Within vdW-DF2, CF2 on the bare NiAl(110) surface (coverage 1.08 × 10¹⁴ cm⁻², molecular state) (remark: at best metastable, as a reacted form is lower in r2SCAN+rVV10) is found to have a shortest adsorbate–surface C–Ni distance of 1.83 angstrom.
Within rev-vdW-DF2, CH3C(C)C adsorbed on Ni(111) is found to have a shortest C-Ni distance (adsorbate C, surface Ni) of 1.83 angstrom, a maximum C-C bond length within the adsorbate of 1.50 angstrom and a C–H bond length in the adsorbate of 1.10 angstrom.
CH3CNC(CH3)NC(CH2)CH2 adsorbate on Ni-terminated δ-Ni2Si(100) (lattice axes b < a < c) was studied in rev-vdW-DF2, where its shortest C-Ni distance (adsorbate C, surface Ni) equals 1.85 angstrom, its shortest N-Ni distance (adsorbate N, surface Ni) equals 1.92 angstrom, its shortest N-Si distance (adsorbate N, surface Si) equals 1.90 angstrom, its maximum C-C bond length within the adsorbate equals 1.50 angstrom and its d_max(C-N) within the adsorbate equals 1.44 angstrom.